gaseous GaBr2I⁺, doublet, cation of: dibromoiodogallium; ωB97X-D3(BJ); ZPE correction: 0.069 eV
gaseous CHF2Br, name: bromodifluoromethane; ωB97X-D3(BJ); ZPE correction: 0.627 eV; lowest harmonic vibrational wavenumber: 318 cm⁻¹; highest harmonic frequency ω_max: 3163 cm⁻¹
gaseous GaCl3(OH2)⁺, doublet, cation of: aquatrichlorogallium; ωB97X-D3(BJ); ZPE correction: 0.779 eV; lowest harmonic vibrational wavenumber: 73 cm⁻¹; highest harmonic frequency ω_max: 3853 cm⁻¹
gaseous NiCl2(NMe3)⁻, doublet, anion of: dichloro(trimethylamine)nickel; ωB97X-D3(BJ); ZPE correction: 3.406 eV